Calculated properties

At the HSE06-D3(BJ)//r2SCAN+rVV10 with a ωB97M-V cluster correction level, the reaction O-InMe2* + glycol → O-InMe(OCH2CH2OH)* + CH4 (co-reactant's ligand exchange; following O-H* + InMe3 → O-InMe2* + CH4; the grafted In is bonded to one O and one OH of the surface) on α-cristobalite SiO2(101) with 4.9 single silanols per nm² (1.63 nm² cell) (remark: r2SCAN+rVV10 missed its lab check on barriers) shows a transition-state energy above the adsorbed reactants of 1.28 eV, an energy of the transition state with respect to the infinitely separated reactants of 0.16 eV and a reverse barrier from the adsorbed products of 1.24 eV.